Simulation summary

a-Ta$_{2}$O$_{5}$ with an OH site density of 4.7 sites/nm², reaction [C4H9O3P]H* + Ru(EtCp)2 → [C4H9O3P]Ru(EtCp)* + EtCpH (Ru(EtCp)2 = bis(ethylcyclopentadienyl)ruthenium) at a full inhibitor layer of butylphosphonic acid (bound by BuPO3H2 + OH* → PC4H10O3* + H2O; 4.7 per nm²), less one molecule per cell,, lateral cell area: 1.27 nm² | optB88-vdW//r²SCAN+rVV10 (remark: not checked against measurements; from a constrained structure, not a true saddle; one patch of a glass that a learned potential made; the reference layer relaxed to a lower form; the slab has a lower form) | transition-state energy referenced to the reactants at infinite separation: -0.03 eV | activation energy from the adsorbed state: 0.99 eV
monoclinic HfO2 [P21/c], In on Hf's site next to interstitial H, charge 0, atom: In with 7 O at 2.09 to 2.38 Å, part of the defect | r²SCAN ΔSCF (remark: such values missed their lab check, which had only other elements) | In 3d core-level shift with respect to In_Hf in the -1 charge state: 0.40 eV | initial-state In 3d binding-energy shift with respect to the In_Hf defect with charge -1: 0.38 eV | final-state contribution to the In 3d core-level shift relative to In on the Hf site in charge state -1: 0.02 eV
a-Si$_{3}$N$_{4}$ surface bearing 4.3 NH$_{2}$ groups and 4.3 NH groups per nm², reaction N-H* + HfCl4 → N-HfCl3* + HCl at a full inhibitor layer of benzoic acid (bound by PhCOOH + NH2* → C7H5O2* + NH3; 4.3 per nm²), less one molecule per cell,, 1.16 nm² supercell, gas pressure 10 Pa | transition-state theory on r²SCAN+rVV10 (remark: not checked against measurements; its edge-sharing tetrahedra may be unusually reactive; one patch of a glass that a learned potential made; the slab has a lower form; with estimated vibrations) | base-10 logarithm of the per-site net rate in s⁻¹ at 150 °C, assuming no competing reactions: -14.0 | base-10 logarithm of the per-site net rate in s⁻¹ at 250 °C, assuming no competing reactions: -11.7 | base-10 logarithm of the per-site net rate in s⁻¹ at 350 °C, assuming no competing reactions: -10.1
[Ti(C$_{6}$H$_{4}$NO$_{2}$)(OH)$_{3}$(H$_{2}$O)]⁰(aq), distorted octahedral, singlet, ligand bound by 1 carboxyl O and 1 ring N; ligand, in any protonation state: picolinate | ωB97M-V/SMD//B3LYP-D4 with no outer waters | IAO partial charge of Ti: 1.48 e | intrinsic atomic orbital charge on the picolinate ligand: -0.48 e | IAO fragment charge of coordinated H2O: 0.14 e | average IAO charge per hydroxide ligand: -0.38 e | most positive IAO partial charge among the hydrogen atoms: 0.431 e
CHNH(ads) → HCN(ads) + H(ads) on Al$_{3}$Sc(111) with mixed Al/Sc termination | harmonic transition-state theory on r²SCAN+rVV10//rev-vdW-DF2 (remark: the same calculation in rev-vdW-DF2 missed its lab check on barriers) | lg(k$_{fwd}$/s⁻¹) at 200 °C: 1.3 | lg(k$_{fwd}$/s⁻¹) at 300 °C: 3.4 | lg(k$_{fwd}$/s⁻¹) at 400 °C: 4.9 | common logarithm of the rate constant of the back reaction in s⁻¹ per site, at 300 °C and unit coverages: 2.8
gaseous SiCl2(thf), name: dichloro(tetrahydrofuran)silicon | ωB97X-D3(BJ) | length of the shortest bond between central Si and ligand Cl: 2.121 Å | maximum centre-to-ligand Si–Cl distance: 2.147 Å | distance between the silicon and oxygen atoms: 1.964 Å | angle between two Si–Cl bonds: 99 degrees | min ∠Cl-Si-O: 91 degrees | max. bond angle Cl-Si-O: 92 degrees
amorphous Al2O3 with 7.2 OH per nm², reaction O-H* + Mo(MeCp)(CO)2(NO) → O-Mo(CO)2(NO)* + MeCpH (Mo(MeCp)(CO)2(NO) = dicarbonyl(methylcyclopentadienyl)(nitrosyl)molybdenum) at a full inhibitor layer of acetylacetone (enol) (bound by Hacac + OH* → C5H7O2* + H2O; 3.6 per nm²), 1.11 nm² cell | r²SCAN+rVV10 (remark: not checked against measurements; a surface atom is drawn up, over an unknown barrier; an unconfirmed saddle; one patch of a glass that a learned potential made; the slab has a lower form) | transition-state energy referenced to the reactants at infinite separation: 2.22 eV | activation energy from the adsorbed state: 2.86 eV | change in transition-state energy on inhibition, inhibited minus uninhibited, most favourable site on each surface: 2.04 eV
SiFI(ads) → SiI(ads) + F(ads) on Si-terminated tetragonal MoSi$_{2}$(112) | RPBE//rev-vdW-DF2 (remark: not checked against measurements; the surface itself rearranges) | ΔE$_{rxn}$ (species adsorbed separately): -0.39 eV
ZnTe [F-43m], Li on Zn's site, in the growth that favours it most, with chemical potentials relative to the elements of -1.77 eV for Li and -1.07 eV for Zn | r²SCAN+rVV10 with HSE06 band edges + a hydrogenic model with r²SCAN's band mass (remark: not checked against measurements) | formation energy (charge 0, Fermi level at VBM): 0.93 eV
NiSi(111) slab with Ni/Si termination and a NO adsorbate layer, simulation cell of 1.16 nm² in the surface plane | RPBE//rev-vdW-DF2 (remark: not checked against measurements) | average chemisorption or physisorption energy per adsorbate at 0.9 per nm², negative if bound: -1.91 eV
F at the bcc Mo Σ5 (310)[001] symmetric tilt GB, replacing molybdenum 1.2 Å from the grain-boundary plane, one solute atom for every 0.78 nm² | DFT (r2SCAN) (remark: this method missed its lab check; the solute relaxes over 1 Å off that site) | impurity segregation energy with respect to the substitutional position in bulk Mo (negative = attractive): -1.32 eV
the aqueous cleavage of the Si-N bond of Si(NH2)2-NH in the ring Si(NH2)2NH(SiH2NH)2 (a cluster model of silicon nitride) by F⁻, 3 further explicit waters, etchant at 1 mol/L, associative path | ωB97M-V/SMD//B3LYP-D4 (remark: this method missed its lab check) | product-complex free energy at 25 °C, referenced to the free reactants: 0.5 kJ/mol
indium gallium zinc oxide [R3m], Cr$_{\mathrm{Ga}}$, ordered structure, charge state +1, 2 unpaired electrons, free-carrier scattering neglected, defect concentration 1 × 10²⁰ cm⁻³ | r²SCAN + T-matrix and Boltzmann transport (remark: this method missed its lab check on dopants that give free carriers; the defect's scattering is probably a little low; leaves out scattering by the defect's spin or reorientation; the real, disordered material conducts heat much less well) | phonon thermal conductivity normal to the c-axis at room temperature: 26.2 W m⁻¹ K⁻¹ | κ$_{ph}$(300 K) along c: 19.3 W m⁻¹ K⁻¹
TiAl3 [I4/mmm], dissolved Mo, rich limits set by the pure elements or spontaneous vacancies, ignoring other compounds | PBEsol on r²SCAN geometries (remark: the same calculation in r2SCAN missed its lab check; this route is in doubt) | equilibrium E$_{a}$ for Al-vacancy-assisted diffusion from the ground-state site, Ti-rich: 3.11 eV | equilibrium activation energy for diffusion by the Al vacancy mechanism, relative to its most stable site (Al-rich limit): 5.80 eV
Si [Fd-3m], recoiling Si atom, bonded to 4 Si, 144-atom cell at 0 K, kicked along [1 0.28 0.54], 26° from pointing at a bonded neighbour, on a line that passes 1.0 Å from the Si atom 2.1 Å ahead | r²SCAN molecular dynamics | maximum kinetic energy of any atom other than the PKA at a recoil energy of 18.8 eV: 7.2 eV | maximum kinetic energy of any atom other than the PKA at a recoil energy of 20.6 eV: 7.8 eV
In4AsP3 [P-43m], Ge on P's site, an ordered alloy, in the growth that favours it most, with chemical potentials relative to the elements of 0 eV for Ge and -0.7 eV for P | r²SCAN+rVV10 with HSE06 band edges (remark: not checked against measurements) | formation energy (charge -1, Fermi level at VBM): 1.34 eV | formation energy with the Fermi level at midgap: 0.77 eV